Task: estimate the optB88-vdW//rev-vdW-DF2 result for scission of surface-bound CH2NH2 into surface-bound CH2 and NH2 on Rh(111) (remark: not checked against measurements).
Answer: reaction energy (each species adsorbed separately) 0.16 eV

Task: estimate the r2SCAN+rVV10 result for the reaction HfCp(NMe2)3 → C11H22HfN3* + H* (by C-H scission; HfCp(NMe2)3 = (cyclopentadienyl)tris(dimethylamido)hafnium) at a full inhibitor layer of ethanol (bound by EtOH → C2H5O* + ½ H2; 4.7 per nm²) on clean (111) surface of copper (slab cell with a surface area of 1.48 nm²) (remark: the inhibitors move aside, over an unknown barrier).
Answer: Bader charge of the reacting Cu atom at the transition state 0.08 e, Bader charge of the reacting C atom at the transition state 0.52 e and Bader charge of the reacting H atom at the transition state -0.27 e

Task: estimate the r2SCAN on r2SCAN+rVV10 geometries result for an O atom (bonded to C and Ti; one of 4 alike) of intact adsorbed Ti(OEt)4 on SiO2(101) (α-cristobalite, single SiOH: 4.9 nm⁻²) (adsorbed at a surface density of 0.61 × 10¹⁴ per cm²).
Answer: Bader charge of O (ground state) -1.14 e, Bader charge of O (with the core hole, counting its charge) -0.68 e, adsorbate's gain of Bader electrons with the core hole (which overstates the charge transfer) 0.06 and range of the initial-state O 1s shifts over the like atoms (highest less lowest) 0.22 eV

Task: estimate the transition-state theory on r2SCAN+rVV10 result for the reaction O-H* + Mo(NtBu)2(NMe2)2 → O-Mo(NtBu)(NHtBu)(NMe2)2* (Mo(NtBu)2(NMe2)2 = bis(tert-butylimido)bis(dimethylamido)molybdenum) on native oxide of molybdenum, modeled as amorphous MoO3 with 4.1 OH per nm² (in-plane cell area 1.46 nm², pressure of the gas 10 Pa) (remark: this method missed its lab check on sticking probabilities; a lower path may exist; an electron probably moves on adsorption; one patch of a glass that a learned potential made; the adsorbed molecule is an ion; the product can fall back, so it assumes a further step that takes 1 s; with estimated vibrations).
Answer: log10 of the net rate per site in s⁻¹, ignoring competing reactions (150 °C) 3.2, log10 of the net rate per site in s⁻¹, ignoring competing reactions (250 °C) 0.9, log10 of the net rate per site in s⁻¹, ignoring competing reactions (350 °C) -2.4 and log10 of the net rate per site in s⁻¹, ignoring competing reactions (450 °C) -4.7

Q: What does r2SCAN+rVV10 give for the etch step (*C)3SiF + HF(g) → (*C)2SiF2 + *CH (HF breaking the Si-C back bond) on 4H-SiC(0001), with one F on each top Si atom (0.98 nm² cell) (remark: on the hexagonally stacked one of this polytype's two terraces)?
A: The Si-F distance at the transition state (a bond that the reaction forms) is 1.77 Å, the C-H distance at the transition state (a bond that the reaction forms) is 1.39 Å, the F-H distance at the transition state (a bond that the reaction breaks) is 1.13 Å, the Si-C distance at the transition state (a bond that the reaction breaks) is 2.21 Å and the lower bound on the transition state's imaginary frequency is 878 cm-1.

Q: What does ωB97M-V/C-PCM//B3LYP-D4 give for the reaction of the Cl⁻ anion with WO2(OH)–OWO2OH (model compound for WO3) that cleaves the W–O linkage in water (3 additional explicit H₂O, etchant at 1 mol L⁻¹, path starting with binding of the new group at the metal center) (remark: this method missed its lab check; includes the metal's uptake of water; the metal may hold too few waters; forms with a further bridge, which can be much lower, were left out)?
A: The Gibbs energy of the product complex relative to the separated reactants (25 °C) is -10.3 kJ/mol.

Task: estimate the r2SCAN-D4/SMD//B3LYP-D4 result for hydrolytic Si–O cleavage facilitated by aqueous H2PO4⁻ in a Si(OSiH3)2F-OSiH3 cluster representing SiO2 (1 M etchant, 3 more waters treated explicitly, associative channel) (remark: this method missed its lab check; in ωB97M-V/SMD it lies below a neighboring minimum, so is no barrier from that side).
Answer: Gibbs energy of the third transition state relative to the separated reactants (H transfer, 25 °C) 35.6 kJ/mol

Task: estimate the transition-state theory on optB88-vdW//r2SCAN+rVV10 result for the reaction aniline → NHPh* + H* (by N-H scission, opening one of the surface's Si-N bonds) on β-Si3N4(0001) with 6.0 Cl and 6.0 NH per nm² (1.50 nm² cell, gas at 10 Pa) (remark: r2SCAN+rVV10 missed its lab check on sticking probabilities; a higher saddle may lie on the way; with estimated vibrations).
Answer: log10 of the rate constant of the reaction from the adsorbed state in s⁻¹ (250 °C) -15.6

Task: estimate the r2SCAN result for La2Ni2Zn in #71 (crystal structure from r²SCAN, cell edges a, b, c in order of increasing length).
Answer: mean Fermi velocity 3.77 ×10⁵ m/s

Q: What does ωB97M-V//ωB97X-D3(BJ) give for bond cleavage in isolated Co(SiCl3)(CO)⁻ giving Co(SiCl3)⁻ + CO (remark: not checked against measurements; a ground state's spin is unsure)?
A: The dissociation energy at 0 K is 1.79 eV.

Q: What does LDA give for the polar Pca2₁ phase of Hf0.5Zr0.5O2 with 6.25 cat.% Ce ((111) film, equibiaxial strain +1%, one SQS realization, cell contents Hf15Zr15Ce2O64) (remark: not checked against measurements)?
A: The lattice constant a is 5.233 Å, the lattice constant b is 5.050 Å and the lattice constant c is 5.062 Å.

Q: What does HSE06 + one-dimensional multiphonon theory give for N_Ga in gallium mononitride (total spin moment of 1 μB in the +1 charge state and 0 μB in the 0 charge state) (remark: from an extrapolated curve; other routes probably dominate; such values missed their lab check badly, and real capture can be far faster)?
A: The direct multiphonon capture cross-section at 300 K (hole capture at charge 0) is 3.3e-23 cm², the direct multiphonon capture cross-section at 150 K (hole capture at charge 0) is 7.9e-24 cm², the direct multiphonon capture cross-section at 450 K (hole capture at charge 0) is 1.6e-22 cm², the direct multiphonon capture coefficient at 300 K (hole capture at charge 0) is 3.3e-16 cm³/s and the activation energy of the capture cross-section near 300 K (hole capture at charge 0) is 0.09 eV.

Task: estimate the ωB97X-D3(BJ) result for the reactant complex of the gas-phase oxidative addition RhCl(PF3) + NH3 → RhH(NH2)Cl(PF3) (triplet).
Answer: N-H distance (bond that the reaction breaks) 1.02 Å, N-H Mayer bond order (bond that the reaction breaks) 0.97, Rh-N distance (bond that the reaction forms) 2.29 Å, Rh-N Mayer bond order (bond that the reaction forms) 0.32, Rh-H distance (bond that the reaction forms) 2.66 Å and Rh-H Mayer bond order (bond that the reaction forms) 0.00

Q: What does r2SCAN+rVV10 give for the reaction N2H4 → NHNH2* + H* (dissociative adsorption) on bare Ir(111) (1.02 nm² cell)?
A: The zero-point correction to the activation barrier (from the adsorbed state) is -0.21 eV, the zero-point correction to the transition-state energy (relative to the separated reactants) is -0.11 eV, the zero-point correction to the adsorption energy before reaction is 0.10 eV and the zero-point correction to the reaction energy (from the separated reactants to the product) is -0.05 eV.

Q: What does r2SCAN on r2SCAN+rVV10 geometries give for a surface Ru atom (bonded to 6 Al and 4 Ru, and to B and Cl of the adsorbate; 0.1 Å above the adsorbate-free surface's top heavy atom; one of 2 alike) beside reacted BCl3 (split into BCl2 (on Ru) and Cl (on Al and Ru)) on bare RuAl(110) surface (adsorbed at a surface density of 1.00 × 10¹⁴ per cm²) (remark: other products may be lower)?
A: The Bader charge of Ru (ground state) is -1.49 e and the Bader charge of Ru (with the core hole, counting its charge) is -1.39 e.

Q: What does transition-state theory on optB88-vdW//r2SCAN+rVV10 (no better than guessing on published processes) give for the initial uptake of tetraisopropoxohafnium with no inhibitor on bare W(110) versus amorphous SiO2 with 4.1 OH per nm² (precursor at 10 Pa) (remark: r2SCAN+rVV10 missed its lab check on sticking probabilities; first steps on ideal surfaces, not a film's selectivity; one patch of a glass that a learned potential made; the slab has a lower form; this approach missed its lab check on selectivity; uptake on W(110) may be too high)?
A: The log10 of the uptake rate on W(110) over that on SiO2 (150 °C) is 0.0, the log10 of the uptake rate on W(110) over that on SiO2 (250 °C) is 0.0 and the log10 of the uptake rate on W(110) over that on SiO2 (350 °C) is 0.0.

Q: What does r2SCAN+rVV10//rev-vdW-DF2 give for SiF4 adsorbed on Si-terminated MnP-type RhSi(011) (axes b < a < c) (remark: the same calculation in rev-vdW-DF2 missed its lab check)?
A: The adsorption energy (negative if bound) is -0.30 eV and the formation energy (against HF(g), SiH4(g) and H2(g)) is -5.84 eV.

Task: estimate the harmonic transition-state theory on rev-vdW-DF2 result for TiBr3* dissociation into TiBr2* and Br* on the Si-terminated C49-TiSi2(021) surface (a < c < b) (remark: this method missed its lab check on barriers).
Answer: log10 of the backward rate constant in s⁻¹ (300 °C, per site at unit coverages) 6.4

Q: What does r2SCAN+rVV10 give for Ce-doped monoclinic ZrO2 (P21/c) with 6.25% of cation sites substituted (coherent with the (001) plane of the polar phase at -1% biaxial strain, in its own most stable orientation, one SQS supercell (Zr30Ce2O64))?
A: The mean Bader charge of Ce is 2.40 e, the mean Bader charge of Zr is 2.68 e and the mean Bader charge of O is -1.33 e.

Q: What does PBEsol give for Pt5TlP in P4/mmm (r2SCAN structure)?
A: The ballistic conductance per area (across the (001) plane) is 0.310 ×10¹⁵ S/m², the ballistic conductance per area (across the (100) plane) is 0.238 ×10¹⁵ S/m², the ballistic conductance per area (across the (110) plane) is 0.258 ×10¹⁵ S/m², the ballistic conductance per area (across the (101) plane) is 0.287 ×10¹⁵ S/m² and the ballistic conductance per area (across the (111) plane) is 0.283 ×10¹⁵ S/m².

Task: estimate the a collision-limit estimate on ωB97M-V//PBE0-D3(BJ) result for the gas-phase reaction PdI → Pd + I (remark: not checked against measurements).
Answer: log10 of an upper bound on the high-pressure rate constant in s⁻¹ (200 °C) -5.2, log10 of an upper bound on the high-pressure rate constant in s⁻¹ (300 °C) -1.9 and log10 of an upper bound on the high-pressure rate constant in s⁻¹ (400 °C) 0.4

Task: estimate the LC-ωPBE-D3(BJ)/SMD//B3LYP-D4 result for the cleavage of the B–O bond of [B(OH)2F-OSiH3]⁻ (a cluster model for borosilicate glass) by OH⁻ in water (microsolvated by 3 additional H2O, c(etchant) = 1 mol/L, dissociative path) (remark: this method missed its lab check; continuum solvation is poor at so high a charge).
Answer: Gibbs energy barrier at 25 °C (largest rise from the reactants or any minimum reached first) 90.8 kJ/mol and log10 of the Eyring rate per bond in s⁻¹ (25 °C, 1 mol/L of etchant) -3.1

Q: What does PBEsol on rescaled r2SCAN geometries give for one H atom captured by the N monovacancy in TiAlN2 in #141 (remark: not checked against measurements)?
A: The log10 of the vacancies per host atom needed to trap half of the H (100 °C) is -34.7, the log10 of the vacancies per host atom needed to trap half of the H (400 °C) is -19.2 and the log10 of the vacancies per host atom needed to trap half of the H (800 °C) is -12.1.

Q: What does ωB97M-V//ωB97X-D3(BJ) give for the gas-phase dissociative electron attachment e⁻ + WCl4Br → WCl4⁻ + Br (remark: not checked against measurements; far from the other functionals)?
A: The thermochemical threshold energy at 0 K is -0.37 eV.